First-principles data

Ba2AgO2Br (R-3m) | DFT-r2SCAN | cell volume per atom: 27.1 Å3/atom
Ti2Pt2S3Se5 (Pm, #6) | rVV10 | cell volume per atom: 21.5 Å3/atom
K2NaAs (F-43m) | DFT (LDA) | calculated direct gap E_g,dir: 0.753 eV
NaCaCdInBr6 (R3, #146) | DFT-PBEsol | direction-averaged optical dielectric constant: 3.978 | direction-averaged n(0): 1.994